Computed values

Q: What does HSE06 give for Ga4Al2PAs5 (P1)?
A: The theoretical maximum gap around the Fermi energy is 1.849 eV and the theoretical electronic gap between occupied and empty levels is 1.849 eV.

Q: What does r2SCAN+D3(BJ)-ATM give for the (110) surface of Sr5CaZn4 (P4/mmm) (5.4 Å film) (remark: doubtful)?
A: The density of states within about 0.2 eV of the Fermi energy is 0.845 states/eV per atom.

Q: What does PBEsol give for the LaPTe(010) surface (Pnma) (4.0 Å film)?
A: The ionization potential (IP) is 5.07 eV.

Q: What does HSE06 give for the InAlAsSb(11-20) surface (P3m1) (8.6 Å film)?
A: The ionization potential (IP) is 5.35 eV.

Q: What does r2SCAN give for the (100) surface of NbSiSb (P4/nmm) (3.6 Å film)?
A: The density of states within about 0.2 eV of the Fermi energy is 1.107 states/eV per atom.

Q: What does HISS give for the YZrZn2(110) surface (P4/mmm) (7.2 Å film)?
A: The density of states within about 0.2 eV of the Fermi energy is 0.865 states/eV per atom.

Task: estimate the r2SCAN+rVV10 result for the neutral barium vacancy in BaP2O4H4 (Ccce) (44-atom cell, from the pure elements).
Answer: defect formation enthalpy ΔHf 12.03 eV

Task: estimate the PBEsol result for the EuRu2As2(101) surface (I4/mmm) (7.7 Å film).
Answer: ⟨dNN⟩ 2.525 Å, distance between the top and bottom atomic planes of the slab 6.771 Å and minimum nearest-neighbour distance 2.348 Å

Q: What does r2SCAN give for GdOs2Si2 (I4/mmm)?
A: The density of states within about 0.4 eV of the Fermi energy is 0.506 states/eV per atom, the spin polarisation in the vicinity of the Fermi level is -4.65 % and the largest atomic spin magnetic moment is 7.132 μB.

Task: estimate the HSE06 result for the (111) surface of L12 YPd3 (Pm-3m) (7.0 Å film).
Answer: work function φ 4.01 eV

Q: What does r2SCAN give for Nb6NiAu (Pm-3)?
A: The density of states within about 0.4 eV of the Fermi energy is 1.136 states/eV per atom.

Q: What does r2SCAN give for the MoSi2-type OsAl2(100) surface (9.5 Å film)?
A: The theoretical band gap is 0.00 eV.